First-principles data

Formula & Symmetry & Method & Volume [A^3/atom] \\
\hline
MgZr$_3$Fe$_8$ & R3m & r²SCAN & 14.6 \\